First-principles data

O vacancy with extra NH, near the a-HfO₂/a-In₂O₃ interface, 5.4 Å into the amorphous HfO2 from interface 1
functional: r2SCAN
remark: one site in one model; a metastable level in HSE06; the passivant doesn't stay bonded at the defect; the defect moves or rebonds away from this site; a nearby site is lower; a lower state of another sort isn't counted; includes a wider rearrangement of the stack; the same calculation in HSE06 missed its lab check
thermodynamic transition level ε(+2/+1) relative to the valence band maximum of amorphous In₂O₃: 0.96 eV